DFT results

cubic SrTiO3 in Pm-3m, Lu substituting for Sr, 25% Lu / PW91 (remark: doubtful) / net magnetic moment of the simulation cell (spin only) 0.000 μ_B / maximum local spin moment 0.000 μ_B